Calculations on Ge3C in P3m1 (-0.8% biaxial strain in the (0001) plane) with DFT (PBE) yield a lattice constant a of 3.611 Å, a lattice parameter c of 6.189 Å, a ρ of 5.463 g cm⁻³, a mean distance to the closest neighbouring atom of 2.140 Å, a shortest Ge–neighbor distance in the first coordination shell of 2.019 Å and a longest Ge bond length in the first coordination shell of 2.484 Å.
Calculations on NbMoN2 in P-3m1, trigonal with AM05 yield an average volume per atom of 10 Å³/atom.